Simulation summary

Formula & Space group & System & Theory & Remark & Formation energy [eV] \\
\hline
trigonal Ba6RhSb2 & P31m & neutral barium vacancy defect (12-fold site), 27-atom cell, μ_i = μ_i(pure element) & vdW-DF3-opt1 & doubtful: it includes the strain energy of another functional's geometry & 0.6 \\
hexagonal Ta2WN3 & P-6m2 & neutral nitrogen vacancy defect (next to 6 Ta), 24-atom cell, μ_i = μ_i(pure element) & HSE06 & doubtful: it includes the strain energy of another functional's geometry & 4.0 \\
trigonal Si3GeSn2 & P3m1 & neutral silicon on the tin site (site 4 of 4), 36-atom cell, μ_i = μ_i(pure element) & r²SCAN & - & -0.2 \\
monoclinic AgTl2CrCl6 & C2/m & neutral chlorine self-interstitial, 30-atom cell, μ_i = μ_i(pure element) & PBEsol & - & 0.4 \\
monoclinic MgNi4Al8 & C2/m & neutral magnesium on the nickel site, 26-atom cell, μ_i = μ_i(pure element) & MACE-MPA-0 (machine-learned potential) & - & 2.5 \\
tetragonal InAl4P5 & I-4m2 & neutral aluminum on the indium site, 50-atom cell, μ_i = μ_i(pure element) & LDA & doubtful: it includes the strain energy of another functional's geometry & -0.8 \\
tetragonal LaZr8 & I4/mmm & neutral helium interstitial, 27-atom supercell, Zr-rich conditions & BEEF-vdW & doubtful: it includes the strain energy of another functional's geometry & 2.7 \\
cubic ZrIr7 & Fm-3m & neutral iridium vacancy defect (next to 10 Ir and 2 Zr), 32-atom supercell, Ir-rich conditions & PET-OMAD-S (machine-learned potential) & - & 2.1 \\
tetragonal Pd3Au & I4/mmm & neutral gold on the palladium site (site 1 of 2), 32-atom supercell, Au-rich conditions & PBEsol & - & -0.2 \\
monoclinic Co2Ni2Si3Ge5 & Cm & neutral germanium vacancy defect (next to 2 Co, 2 Ge, 2 Ni and 5 Si), 36-atom cell, μ_i = μ_i(pure element) & PBEsol & - & 1.6 \\
monoclinic La3AuAl3 & C2/m & neutral lanthanum vacancy defect (next to 6 Al, 2 Au and 3 La), 42-atom cell, μ_i = μ_i(pure element) & HSE06 & doubtful: it includes the strain energy of another functional's geometry & 2.0 \\
GeSiO4 & I41md & neutral O vacancy (next to 2 Ge and 1 Si), 48-atom cell, from the pure elements & r2SCAN+rVV10 & - & 5.5 \\
monoclinic In3Ga2P2Sb3 & Cm & neutral gallium vacancy defect (next to 4 Sb), 30-atom cell, μ_i = μ_i(pure element) & r²SCAN & doubtful & 2.1 \\
Mg2Cd5STe6 & Cm & neutral Cd vacancy (site 5 of 5), 28-atom cell, from the pure elements & SevenNet-l3i5 (machine-learned potential) & - & 1.7 \\
Ti4SiC2Sb & P-6m2 & neutral Sb-on-Ti antisite (site 1 of 2), 32-atom cell, from the pure elements & LDA & doubtful: it includes the strain energy of another functional's geometry & 4.7 \\
hexagonal W2TiMoTe8 & P-6m2 & neutral tellurium vacancy defect (site 4 of 4), 36-atom cell, μ_i = μ_i(pure element) & rVV10 & - & 0.3 \\